BaYTe2F in P4/mmm; r2SCAN+rVV10; mean force-constant self-term for Ba 33 N/m; mean force-constant self-term for Y 161 N/m; mean force-constant self-term for Te 74 N/m; mean force-constant self-term for F 83 N/m
Ga2Al2Sb2O9 in Pbam; DFT-r2SCAN; mean force-constant self-term for Ga 366 N/m; mean force-constant self-term for Al 315 N/m; mean force-constant self-term for Sb 307 N/m; mean force-constant self-term for O 256 N/m
MgHfNi2Bi2 in I-42d; DFT-r2SCAN; mean force-constant self-term for Mg 67 N/m; mean force-constant self-term for Hf 167 N/m; mean force-constant self-term for Ni 120 N/m; mean force-constant self-term for Bi 154 N/m
Sr(PF6)F in P-1; DFT-r2SCAN; mean force-constant self-term for Sr 116 N/m; mean force-constant self-term for P 878 N/m; mean force-constant self-term for F 210 N/m
Ba4AgAuO6 in Cmcm; DFT-r2SCAN; mean force-constant self-term for Ag 145 N/m; mean force-constant self-term for Ba 100 N/m; mean force-constant self-term for Au 440 N/m; mean force-constant self-term for O 122 N/m
Sr3PtO6 in R-3; DFT-r2SCAN; mean force-constant self-term for Sr 118 N/m; mean force-constant self-term for Pt 710 N/m; mean force-constant self-term for O 153 N/m
MoO(P2O7) in C2/m; r2SCAN+rVV10; mean force-constant self-term for Mo 765 N/m; mean force-constant self-term for P 970 N/m; mean force-constant self-term for O 374 N/m
SrMn2F6 in C2/m; r2SCAN+U; mean force-constant self-term for Sr 120 N/m; mean force-constant self-term for Mn 174 N/m; mean force-constant self-term for F 87 N/m